First-principles data

At the DD-r2SCANH level, Zn replacing Al (ZnAl) in tetragonal BaSr2AlO4F (I4/mcm, tetragonal) (1 in 4) shows a total magnetic moment per cell of 1 Bohr magnetons and a largest on-site spin moment of 0.221 Bohr magnetons.
At the r²SCAN level, a neutral Mn vacancy in MnO (R-3m) (under -3.6% of biaxial strain in the (0001) plane, 28-atom cell) shows a total magnetic moment per cell of 3.001 Bohr magnetons and a largest on-site spin moment of 4.425 Bohr magnetons.
At the PBEsol level, Fe replacing Si (FeSi) in alpha-cristobalite SiO2 (P41212, tetragonal) (6.25% Fe) shows a total magnetic moment per cell of 4 Bohr magnetons and a largest on-site spin moment of 2.881 Bohr magnetons.
According to r²SCAN, a neutral K vacancy (site 2 of 2) in K2TlSbCl6 (R3) (30-atom cell) (remark: doubtful: the moment doesn't fit the electron count, so bands are partly filled on this k-mesh) has a total magnetic moment per cell of 0.778 Bohr magnetons and a largest on-site spin moment of 0.154 Bohr magnetons.
At the AM05 level, K replacing Sc (KSc) in wolframite-type ScNbO4 (P2/c, monoclinic) (1 in 8) shows a total magnetic moment per cell of 1.999 Bohr magnetons and a largest on-site spin moment of 0.402 Bohr magnetons.
According to vdW-DF2, a neutral O self-interstitial (O_i) in trigonal Ba3Ti2MnO9 (P-3m1, trigonal) (45-atom cell) has a total magnetic moment per cell of 9.004 Bohr magnetons and a largest on-site spin moment of 2.530 Bohr magnetons.
According to PBEsol, Sn replacing Sb (SnSb) in rhombohedral Al6As5Sb (R3, rhombohedral) (1 in 4) (remark: doubtful) has a total magnetic moment per cell of 0.206 Bohr magnetons and a largest on-site spin moment of 0.025 Bohr magnetons.
At the r²SCAN level, a neutral Zn vacancy (site 2 of 2) in HZn2BO4 (P21) (32-atom cell) shows a total magnetic moment per cell of 2 Bohr magnetons and a largest on-site spin moment of 0.326 Bohr magnetons.
At the PBEsol level, Sn replacing Al (SnAl) in hexagonal BaAlBO3F2 (P-62c, hexagonal) (1 in 6) shows a total magnetic moment per cell of 1 Bohr magnetons and a largest on-site spin moment of 0.182 Bohr magnetons.
According to PBEsol, the neutral B vacancy (VB) in tetragonal B4PAsSb2 (I-42m, tetragonal) (32-atom cell) (remark: doubtful) has a total magnetic moment per cell of 0.185 Bohr magnetons and a largest on-site spin moment of 0.017 Bohr magnetons.
At the HLE16 level, In replacing Hf (InHf) in orthorhombic HfO2 (Pca21, orthorhombic) (1 in 8) shows a total magnetic moment per cell of 1.002 Bohr magnetons and a largest on-site spin moment of 0.169 Bohr magnetons.
According to r2SCAN+rVV10, Cd replacing Ti (CdTi) in karrooite (MgTi2O5) (Cmcm, orthorhombic) (1 in 12) has a total magnetic moment per cell of 2 Bohr magnetons and a largest on-site spin moment of 0.560 Bohr magnetons.
At the rVV10 level, V substituting for Mo in Nb2Mo2O11 (R-3m) (1 in 4) shows a total magnetic moment per cell of 0.994 Bohr magnetons and a largest on-site spin moment of 0.143 Bohr magnetons.
According to DSH, Mn replacing Cd (MnCd) in rhombohedral CdCN2 (R-3m, rhombohedral) (25% Mn) has a total magnetic moment per cell of 5 Bohr magnetons and a largest on-site spin moment of 4.593 Bohr magnetons.
According to r²SCAN, Cr replacing Pd (CrPd) (site 2 of 3) in tetragonal PdS (1 in 16) has a total magnetic moment per cell of 4 Bohr magnetons and a largest on-site spin moment of 3.451 Bohr magnetons.
At the LDA level, the neutral Sb vacancy (VSb) in trigonal Ga6P5Sb (P3m1, trigonal) (48-atom cell) (remark: doubtful) shows a total magnetic moment per cell of 1 Bohr magnetons and a largest on-site spin moment of 0.203 Bohr magnetons.